Simulation summary

Compound & Symmetry & Case & Method & Remark & Result & observed \\
\hline
zinc-blende gallium monophosphide & F-43m & N-vacancy pair (N$_\text{P}$–Vac$_\text{P}$), lowest-energy configuration for each charge state & DD-r2SCAN & not checked against measurements & transition level above valence band (+3/+1) 0.17 eV; pressure coefficient of the transition level's height above the valence band (+3/+1) -82 meV/GPa; pressure coefficient of the transition level's depth below the conduction band (+3/+1) 64 meV/GPa & - \\
Cu substitutional at the In site of freestanding single-layer InSe & - & - & dielectric-dependent range-separated hybrid r2SCAN & such values missed their lab check & transition level above valence band (-1/-2) 2.92 eV; transition level below conduction band (-1/-2) 0.26 eV; transition level relative to the vacuum level (-1/-2) -4.03 eV & - \\
normal spinel magnesium aluminium oxide & - & As in an interstitial position & r2SCAN with HSE06 band edges & a lower state may be missing; a charge may not be stable; the host's gap may be too narrow & transition level above valence band (+2/+1) 3.95 eV; transition level below conduction band (+2/+1) 3.23 eV; transition level above valence band (+1/0) 4.04 eV; transition level below conduction band (+1/0) 3.15 eV & - \\
Sn on B's site beside an adatom of H in free-standing monolayer h-BN & - & - & dielectric-dependent range-separated hybrid r2SCAN & such values missed their lab check & transition level above valence band (+1/0) 0.62 eV; transition level relative to the vacuum level (+1/0) -7.23 eV; transition level above valence band (0/-1) 6.10 eV; transition level relative to the vacuum level (0/-1) -1.74 eV & - \\
Cu adatom defect in free-standing monolayer MoSe$_2$ (2H phase) & - & - & r2SCAN+rVV10+SOC & such values missed their lab check & transition level above valence band (+1/0) 0.85 eV; transition level below conduction band (+1/0) 0.61 eV; transition level relative to the vacuum level (+1/0) -4.63 eV; transition level above valence band (0/-1) 1.83 eV; transition level below conduction band (0/-1) -0.36 eV; transition level relative to the vacuum level (0/-1) -3.65 eV & - \\
monoclinic zirconium(IV) oxide & P2$_1$/c & Mg in an interstitial position & DD-RSH-CAM & a lower state may be missing; a charge may not be stable; this method missed its lab check & transition level above valence band (+2/+1) 5.42 eV; transition level below conduction band (+2/+1) 0.87 eV; transition level above valence band (+1/0) 5.47 eV; transition level below conduction band (+1/0) 0.82 eV & - \\
diamond cubic Si & Fd-3m & Mo on Si's site & HSE06 hybrid DFT & less sure for a partly filled d or f shell; a charge may not be stable & transition level above valence band (0/-1) 1.10 eV; transition level below conduction band (0/-1) 0.04 eV & Si (Fd-3m): defect level above the valence band 0.3 eV (for Mo, acceptor) \\
baddeleyite-type hafnium(IV) oxide & - & Re substitutional on Hf, total magnetization (μB): 1 for q = -2, 0 for q = -3, metastable minimum for q = -2 & r2SCAN meta-GGA & one charge is never the lowest (negative U); this method missed its lab check & transition level above valence band (-2/-3) 4.01 eV; transition level below conduction band (-2/-3) 0.57 eV & - \\
alpha-quartz silicon(IV) oxide & P3$_2$21 & Si self-interstitial, lowest-energy configuration for each charge state & r2SCAN meta-GGA & a doubtful state; not checked against measurements & transition level above valence band (+2/+1) 2.91 eV & - \\
V_Te–Mo_Te vacancy–substitution complex, coplanar, in isolated monolayer 2H-MoTe$_2$ & - & - & r2SCAN+rVV10 & such values missed their lab check & transition level above valence band (+2/+1) -0.50 eV; transition level below conduction band (+2/+1) 1.67 eV; transition level relative to the vacuum level (+2/+1) -5.58 eV; transition level above valence band (-1/-2) 1.52 eV; transition level below conduction band (-1/-2) -0.35 eV; transition level relative to the vacuum level (-1/-2) -3.55 eV & - \\
hexagonal lanthanum sesquioxide & - & H in an interstitial position, total magnetization (μB): 1 for q = 0, 0 for q = -1, metastable minimum for q = 0 & r2SCAN meta-GGA & one charge is never the lowest (negative U); this method missed its lab check & transition level above valence band (0/-1) 1.16 eV; transition level below conduction band (0/-1) 3.06 eV & - \\
ordered In$_{0.125}$Al$_{0.875}$N & Cm & Ru in an interstitial position, alloy with an ordered atomic arrangement & r2SCAN with HSE06 band edges & a lower state may be missing; less sure for a partly filled d or f shell; an unsure finite-size correction; the host's gap may be too narrow; not converged with the cell's size & transition level above valence band (+3/+2) 0.67 eV; transition level below conduction band (+3/+2) 3.86 eV; transition level above valence band (+2/+1) 3.30 eV; transition level below conduction band (+2/+1) 1.23 eV & - \\
ordered Hf$_{0.5}$Zr$_{0.5}$O$_2$ & Pc & Al-N pair (Al$_\text{Hf}$–N$_\text{O}$), alloy with ordered site occupancies, energetically preferred defect structure taken separately for each charge & HSE06 hybrid DFT & not checked against measurements & transition level above valence band (+3/+1) 2.11 eV; pressure coefficient of the transition level's height above the valence band (+3/+1) -3 meV/GPa; pressure coefficient of the transition level's depth below the conduction band (+3/+1) 14 meV/GPa & - \\
β-trisilicon tetranitride & - & Y substitutional on Si & DD-RSH-CAM & this method missed its lab check & transition level above valence band (0/-1) 1.32 eV; transition level below conduction band (0/-1) 5.57 eV & - \\
an adatom of H on free-standing monolayer 2H-MoS2 & - & - & dielectric-dependent range-separated hybrid r2SCAN & such values missed their lab check & transition level above valence band (+1/0) 1.53 eV; transition level below conduction band (+1/0) 1.22 eV; transition level relative to the vacuum level (+1/0) -5.13 eV; transition level above valence band (0/-1) 2.38 eV; transition level below conduction band (0/-1) 0.37 eV; transition level relative to the vacuum level (0/-1) -4.28 eV & - \\
cubic strontium titanium trioxide & Pm-3m & W in an interstitial position & r2SCAN with HSE06 band edges & a lower state may be missing; spin-orbit coupling matters here, and is left out; less sure for a partly filled d or f shell; an unsure finite-size correction; the host's gap is unsure & transition level above valence band (+6/+5) 2.02 eV; transition level below conduction band (+6/+5) 1.31 eV & - \\